| Compound | Space group | System | Method | Remark | Surface energy γ [J/m2] |
|---|---|---|---|---|---|
| Ca2InPt2 | C2/c, No. 15 | (100) face, t_film = 9.7 Å | r2SCAN+SOC | doubtful: it includes the strain energy of another functional's geometry | 1.11 |
| K2HOBr | P21/m | (100) surface, 12.6 Å film | GGA-PBEsol | - | 0.19 |